{"formula": "gas-phase protolysis Ru(acac)2(CO)2 + HCOOH → Ru(HCOO)(acac)(CO)2 + Hacac", "case": "Hacac: acetylacetone (enol), acac: acetylacetonate", "xc": "r²SCAN-D4//ωB97X-D3(BJ)", "remark": "the same calculation in ωB97M-V missed its lab check on transition metals' reaction enthalpies", "reaction enthalpy at 298 K [kJ/mol]": 33.7}